1. Sn8Nb3(001) slab (space group No. 15): r²SCAN+rVV10 surface energy γ 1.2 J/m²
2. β-ZrNI: HSE06 theoretical band gap 1.5 eV
3. Ni4Ac3Si4 (space group No. 139): r²SCAN+rVV10 formation energy -0.7 eV atom⁻¹
4. La3Na3K2O7 (space group No. 156): r2SCAN formation energy -2.5 eV atom⁻¹
5. LiHf2Te3 (space group P63/mmc), (0001) surface, another cut: r²SCAN+rVV10 surface energy γ 0.8 J/m²
6. V3B4As (space group No. 187): r2SCAN average surface energy of the equilibrium crystal shape 1.96 J/m², flatness of the minimum-surface-energy crystal shape 1.48, elongation of the crystal's equilibrium form 1, sphericity (Wulff construction) 0.91, formation energy of a 5 nm nanoparticle -0.578 eV atom⁻¹
7. Pt4LaRb(111) slab (space group No. 216): r²SCAN+rVV10 surface energy γ 1.1 J/m²
8. TiLaSbO6 (space group No. 149), temperature: 300, carriers: electrons, doping: 19: r2SCAN μe (AMSET, 300 K, second-best axis) 16 cm²/(V s), Fröhlich scattering fraction for electrons in the impurity-free crystal at 300 K 96 %, AMSET-calculated mobility at 300 K for an electron concentration of 10¹⁹ cm⁻³ 16 cm²/(V s), n-type electrical conductivity from AMSET at a carrier density of 10¹⁹ cm⁻³ and T = 300 K 25 S/cm, electron deformation potential 2.4 eV
9. AlN: AlN with 1 Ge, 1 O and 1 H added, and 1 Al and 2 N removed, structure 28b643: PBEsol energy referenced to the starting point 0.28 eV
10. VK3O4 (space group No. 62): r2SCAN stabilization energy due to electron self-trapping 0.92 eV, separation between the self-trapped electron level and the bottom of the conduction band 2.10 eV, depth of the self-trapped electron level on V 2.10 eV
11. CoMgGe(001) slab (space group No. 129): RPBE RPBE ΔE_ads(*C) 3.47 eV, CH3 adsorption energy (RPBE) 0.77 eV, ΔE_C* − ΔE_CH3* from RPBE 2.70 eV
12. GaPtSi (space group No. 166): r2SCAN net magnetization 0.0 μ_B/atom